Simulation summary

Compound  Symmetry  Case  Theory  γ_surf [J/m2]
Pb6Se5Te (010) surface  C2/m  13.1-Å-thick slab  PET-OMat-S (machine-learned potential)  0.3
MgCd4O5 (100) surface  I-4  15.7-Å-thick slab  PBEsol  1.5